r2SCAN run on NaBaAgGeS4 (I-4) finished: r²SCAN energy gap without spin-orbit interaction = 2.02 eV
r2SCAN run on Pa2O2SeS2 (R-3m) finished: r²SCAN energy gap without spin-orbit interaction = 0.91 eV